Simulation summary

Formula & Case & Theory & Remark & Result \\
\hline
Pt at the Σ3 symmetric tilt boundary with (112) boundary plane and [11̄0] tilt axis in fcc Rh & solute coverage of one atom per 0.71 nm² & DFT (PBEsol) & only its sign in r2SCAN was checked against measurements & Rice-Wang change in cleavage work per impurity atom (negative when embrittling), impurity at its minimum-energy site on either cleaved surface -0.27 eV \\
As at the coincidence interface of Cu(111) with N-terminated TiN(111) & one solute atom per 0.66 nm², matched at 4:3 surface cells, rotated by 30°, TiN strained by -2.4% and -2.4% & DFT (r2SCAN) & this method missed its lab check; an idealized interface, with no sites tried inside the TiN & Rice-Wang change in work of separation per solute atom, solute on the TiN fracture surface (negative if embrittling) -1.58 eV; ΔW_sep/A, solute on the TiN fracture surface -0.38 J/m^2 \\
Mo at the fcc Ir Σ9 (114)[11̄0] symmetric tilt GB & solute coverage of one atom per 1.25 nm² & RPBE & only its sign in r2SCAN was checked against measurements; the parted cell's thin grains changed as it relaxed & Rice-Wang change in cleavage work per impurity atom (negative when embrittling), impurity at its minimum-energy site on either cleaved surface -0.03 eV \\
W substituting for Al at the coincidence interface of NiAl(110) with N-terminated wurtzite AlN(000-1) & one solute atom per 0.93 nm², matched at 8:11 surface cells, rotated by 12.4°, AlN strained by 3.7% and -2.7% & RPBE & the same calculation in r2SCAN missed its lab check; an idealized interface, with no sites tried inside the AlN; the conductor would break within itself first & Rice-Wang change in work of separation per solute atom, solute on the NiAl fracture surface (negative if embrittling) 0.03 eV \\
Ag substituting for Ti at the (113) twin boundary in C54 TiSi2 & one solute atom per 0.72 nm², with a the shortest axis and c the longest & RPBE & not checked against measurements; may depend strongly on the coverage; the fracture surfaces are metastable & Rice-Wang change in cleavage work per impurity atom (negative when embrittling), impurity at its minimum-energy site on either cleaved surface -1.35 eV \\
interstitial O at the coincidence interface of IrAl(110) with Ta-terminated WC-type TaN(0001) & A = 1.14 nm² per solute, coincidence lattice of 9:16 surface meshes, azimuthal rotation 5.9°, TaN strained by -0.4% and -4.2% & DFT (r2SCAN) & this method missed its lab check; an idealized interface, with no sites tried inside the TaN; the host has moments that may be an artifact; the conductor would break within itself first & Rice-Wang change in work of separation per solute atom, solute on the TaN fracture surface (negative if embrittling) -2.84 eV; ΔW_sep/A, solute on the TaN fracture surface -0.40 J/m^2 \\
Al_Si at the coincidence interface of Pnma NiSi(010) with a graphene bilayer & 1.13 nm² per solute atom, 4:21 coincidence of surface unit cells, 12.6° in-plane rotation, strain in graphene of 2.4% and 1% & r²SCAN+rVV10 & the same calculation in r2SCAN missed its lab check; an idealized interface, with no sites tried inside the graphene & Rice-Wang change in work of separation per solute atom, solute on the NiSi fracture surface (negative if embrittling) -0.03 eV; ΔW_sep/A, solute on the NiSi fracture surface 0.00 J/m^2 \\
Ni at the Cu(111)/C-terminated 3C-SiC(1̄1̄1̄) coincidence interface & A = 0.72 nm² per solute, coincidence lattice of 13:9 surface meshes, azimuthal rotation 13.9°, SiC strained by -1.4% and -1.4% & RPBE & the same calculation in r2SCAN missed its lab check; an idealized interface, with no sites tried inside the SiC & Rice-Wang change in work of separation per solute atom, solute on the Cu fracture surface (negative if embrittling) 0.05 eV \\
Nb at the Mo(110)/TaN(0001) coincidence interface with N-terminated WC-type TaN & A = 1.05 nm² per solute, coincidence lattice of 15:14 surface meshes, azimuthal rotation 0.4°, TaN strained by 1.4% and -0.7% & RPBE & the same calculation in r2SCAN missed its lab check; an idealized interface, with no sites tried inside the TaN; the fracture surfaces are metastable & Rice-Wang change in work of separation per solute atom, solute on the TaN fracture surface (negative if embrittling) -1.50 eV \\
Ar at the Σ13 (320)[001] symmetric tilt grain boundary in fcc Cu & solute coverage of one atom per 0.69 nm² & DFT (r2SCAN) & only its sign was checked against measurements & change in ideal work of separation per segregant atom, Rice-Wang thermodynamic model, segregant remaining at its as-fractured site (negative if embrittling) -4.16 eV; ΔW_sep (solute at its as-cleaved surface site) -0.96 J/m^2 \\
Mo substituting for Al at the Σ9 (221)[11̄0] symmetric tilt grain boundary in CsCl-type NiAl & solute coverage of one atom per 0.74 nm² & RPBE & not checked against measurements; the cut leaves faces that lie above the crystal's plain ones & Rice-Wang change in cleavage work per impurity atom (negative when embrittling), impurity at its minimum-energy site on either cleaved surface 0.11 eV \\
Ti at the coincidence interface of Mo(110) with two sheets of graphene & one solute atom per 1.12 nm², matched at 16:22 surface cells, rotated by 6.2°, graphene strained by -0.1% and -2.6% & RPBE+D4 & the same calculation in r2SCAN missed its lab check; an idealized interface, with no sites tried inside the graphene; its dispersion energy is unsure; its electronic state is unsure & Rice–Wang ΔW_sep per solute atom (solute on the graphene fracture surface, < 0 if embrittling) 4.70 eV \\
V dopant at the coincident-lattice interphase boundary between Cu(111) and body-centred cubic Ta(110) & one impurity atom per 0.78 nm², near-coincidence match of 14:10 surface cells, in-plane rotation 10.2°, misfit accommodated by straining the tantalum 3.1% and -2.7% & DFT (r2SCAN) & this method missed its lab check; an idealized interface, with no sites tried inside the Ta; the conductor would break within itself first & Rice-Wang change in work of separation per solute atom, solute on the Cu fracture surface (negative if embrittling) 0.47 eV; solute-induced change in work of separation, with the solute on the Cu side after fracture 0.10 J/m^2 \\
Ru substituting for Si at the coincidence interface of C54 TiSi2(001) with Ru(0001) & interfacial solute concentration 1 atom per 0.79 nm², surface meshes matched 1:3, azimuthal rotation 29.9°, epitaxial strains in Ru of 2% and 1.4%, Miller indices for a < b < c & RPBE & the same calculation in r2SCAN missed its lab check; an idealized interface, with no sites tried inside the Ru; the conductor would break within itself first & Rice-Wang change in work of separation per solute atom, solute on the Ru fracture surface (negative if embrittling) 1.32 eV \\
bcc Mo Σ5 (210)[001] symmetrical tilt grain boundary with Be impurity & solute coverage of one atom per 0.89 nm² & DFT (PBEsol) & only its sign in r2SCAN was checked against measurements & Rice-Wang change in cleavage work per impurity atom (negative when embrittling), impurity at its minimum-energy site on either cleaved surface -0.01 eV \\
Sn segregated to the coincidence interface between Cu(111) and W(110) & one impurity atom per 1.11 nm², near-coincidence match of 10:8 surface cells, in-plane rotation 5.3°, misfit accommodated by straining the tungsten -0.3% and -2.3% & RPBE & the same calculation in r2SCAN missed its lab check; an idealized interface, with no sites tried inside the W; the conductor would break within itself first & Rice-Wang change in work of separation per solute atom, solute on the W fracture surface (negative if embrittling) -1.21 eV \\
substitutional Ru on the Ni sublattice at the Σ5 (210)/[001] STGB in fluorite NiSi₂ & solute coverage of one atom per 1.30 nm² & RPBE & not checked against measurements; the cut leaves faces that lie above the crystal's plain ones & Rice-Wang change in cleavage work per impurity atom (negative when embrittling), impurity at its minimum-energy site on either cleaved surface 0.55 eV \\
Cl substituting for Co at the coincidence interface of B20 CoSi(001) with Ti(0001) & one impurity atom per 1.15 nm², near-coincidence match of 6:15 surface cells, in-plane rotation 0°, misfit accommodated by straining the titanium 3.4% and -0.5% & RPBE & the same calculation in r2SCAN missed its lab check; an idealized interface, with no sites tried inside the Ti; the partner has distorted; a lower, rearranged form isn't counted; the interface was relaxed in a higher electronic state; the conductor would break within itself first & Rice-Wang change in work of separation per solute atom, solute on the CoSi fracture surface (negative if embrittling) -2.11 eV \\
interfacial Ta in the Rh(111)/Si₃N₄(0001) coincidence interface (beta polymorph of Si₃N₄) & A = 1.56 nm² per solute, coincidence lattice of 25:3 surface meshes, azimuthal rotation 30°, Si₃N₄ strained by 2% and 2% & DFT (PBEsol) & the same calculation in r2SCAN missed its lab check; an idealized interface, with no sites tried inside the Si3N4; the fracture surfaces are metastable & Rice-Wang change in work of separation per solute atom, solute on the Rh fracture surface (negative if embrittling) 0.12 eV \\
Mo substituting for Co at the coincidence interface of Si-terminated CoSi₂(111) with Ta-terminated WC-type TaN(0001) & A = 0.86 nm² per solute, coincidence lattice of 7:12 surface meshes, azimuthal rotation 10.9°, TaN strained by -2.2% and -2.2% & DFT (r2SCAN) & this method missed its lab check; an idealized interface, with no sites tried inside the TaN; the conductor would break within itself first & Rice-Wang change in work of separation per solute atom, solute on the CoSi₂ fracture surface (negative if embrittling) 0.73 eV; ΔW_sep/A, solute on the CoSi₂ fracture surface 0.14 J/m^2 \\
Al on the Si site at the tetragonal MoSi₂(110)/Ti(0001) coincidence interface & one impurity atom per 0.71 nm², near-coincidence match of 4:9 surface cells, in-plane rotation 0.1°, misfit accommodated by straining the titanium 2.8% and 2.5% & DFT (PBEsol) & the same calculation in r2SCAN missed its lab check; an idealized interface, with no sites tried inside the Ti; a lower structure may exist; the conductor would break within itself first & Rice-Wang change in work of separation per solute atom, solute on the MoSi₂ fracture surface (negative if embrittling) -0.50 eV \\
La at the Mo(001)/TiN(001) coincidence interface & A = 0.79 nm² per solute, coincidence lattice of 8:9 surface meshes, azimuthal rotation 45°, TiN strained by -0.7% and -0.7% & RPBE & the same calculation in r2SCAN missed its lab check; an idealized interface, with no sites tried inside the TiN & Rice-Wang change in work of separation per solute atom, solute on the Mo fracture surface (negative if embrittling) -2.14 eV \\
Sn segregated to the coincidence interface between Mo(110) and Ru(0001) & one impurity atom per 1.05 nm², near-coincidence match of 15:16 surface cells, in-plane rotation 24.7°, misfit accommodated by straining the ruthenium 3% and 0.9% & RPBE & the same calculation in r2SCAN missed its lab check; an idealized interface, with no sites tried inside the Ru & Rice-Wang change in work of separation per solute atom, solute on the Mo fracture surface (negative if embrittling) -1.86 eV \\
Ti occupying Sc sites at the coincidence-lattice interface of Al₃Sc(111) against Ta-terminated TaN(0001) (WC structure) & A = 0.87 nm² per solute, coincidence lattice of 1:4 surface meshes, azimuthal rotation 0°, TaN strained by -1.6% and -1.6% & DFT (r2SCAN) & this method missed its lab check; an idealized interface, with no sites tried inside the TaN; the host has moments that may be an artifact; the conductor would break within itself first & Rice-Wang change in work of separation per solute atom, solute on the TaN fracture surface (negative if embrittling) 2.43 eV; ΔW_sep/A, solute on the TaN fracture surface 0.45 J/m^2 \\
Al substituting for Si at the coincidence interface of tetragonal WSi2(110) with Ta-terminated WC-type TaN(0001) & one solute atom per 0.71 nm², matched at 4:9 surface cells, rotated by 0.2°, TaN strained by 3.1% and 2.3% & RPBE & the same calculation in r2SCAN missed its lab check; an idealized interface, with no sites tried inside the TaN; the conductor would break within itself first & Rice-Wang change in work of separation per solute atom, solute on the TaN fracture surface (negative if embrittling) 0.86 eV \\
Mn on the Mo site at the tetragonal MoSi₂(110)/Si-terminated 3C-SiC(111) coincidence interface & A = 0.71 nm² per solute, coincidence lattice of 4:9 surface meshes, azimuthal rotation 0.1°, SiC strained by -2% and -2.3% & DFT (r2SCAN) & this method missed its lab check; an idealized interface, with no sites tried inside the SiC; includes a transfer of charge that parted faces wouldn't have & Rice-Wang change in work of separation per solute atom, solute on the SiC fracture surface (negative if embrittling) 1.40 eV; ΔW_sep/A, solute on the SiC fracture surface 0.32 J/m^2 \\
aluminum at the coherent Ir(111)//Ru(0001) interphase boundary & one impurity atom per 0.77 nm², near-coincidence match of 1:1 surface cells, in-plane rotation 0°, misfit accommodated by straining the ruthenium 0.5% and 0.5% & RPBE & the same calculation in r2SCAN missed its lab check; an idealized interface, with no sites tried inside the Ru; the conductor would break within itself first & Rice-Wang change in work of separation per solute atom, solute on the Ru fracture surface (negative if embrittling) 0.87 eV \\
bcc W Σ5 (210)[001] symmetrical tilt grain boundary with Cl impurity & solute coverage of one atom per 0.90 nm² & DFT (PBEsol) & only its sign in r2SCAN was checked against measurements; the fracture surfaces are metastable & change in ideal work of separation per segregant atom, Rice-Wang thermodynamic model, segregant remaining at its as-fractured site (negative if embrittling) -3.93 eV \\
Al on the Co site at the CSL interface between Si-terminated CoSi₂(111) and Si-terminated 3C-SiC(111) & A = 1.10 nm² per solute, coincidence lattice of 9:13 surface meshes, azimuthal rotation 13.9°, SiC strained by 1.5% and 1.5% & DFT (PBEsol) & the same calculation in r2SCAN missed its lab check; an idealized interface, with no sites tried inside the SiC; includes a transfer of charge that parted faces wouldn't have & Rice-Wang change in work of separation per solute atom, solute on the SiC fracture surface (negative if embrittling) -1.47 eV \\
Ar at the Mo(110)/bcc Ta(110) coincidence interface & one impurity atom per 0.63 nm², near-coincidence match of 9:8 surface cells, in-plane rotation 19.5°, misfit accommodated by straining the tantalum 1.1% and 1.1% & RPBE & the same calculation in r2SCAN missed its lab check; an idealized interface, with no sites tried inside the Ta; an atom of the conductor has entered the other material & Rice-Wang change in work of separation per solute atom, solute on the Ta fracture surface (negative if embrittling) -8.31 eV \\
Mo substituting for Ir at the Σ3 (111)[1-10] symmetric tilt grain boundary in CsCl-type IrAl & one solute atom per 0.62 nm² & DFT (r2SCAN) & not checked against measurements; the fracture surfaces are metastable & Rice-Wang change in cleavage work per impurity atom (negative when embrittling), impurity at its minimum-energy site on either cleaved surface -0.62 eV; change in the Griffith work of interfacial separation due to the solute (most stable site on either fracture surface) -0.16 J/m^2; surface binding energy of the solute with respect to a substitutional site in bulk IrAl, most stable site on either fracture surface, negative for binding 0.24 eV \\
C1 (CaF2-type) CoSi₂ with P substituted on Co sites at the Σ11 (113)[11̄0] symmetric tilt grain boundary & solute coverage of one atom per 0.94 nm² & DFT (r2SCAN) & not checked against measurements; the host has moments that may be an artifact; the fracture surfaces are metastable & change in ideal work of separation per segregant atom, Rice-Wang thermodynamic model, segregant remaining at its as-fractured site (negative if embrittling) -0.84 eV; ΔW_sep (solute at its as-cleaved surface site) -0.14 J/m^2; solute segregation energy to the free surface of CoSi₂, substitutional bulk reference, no migration to another surface site after cleavage (negative favours segregation) -1.14 eV \\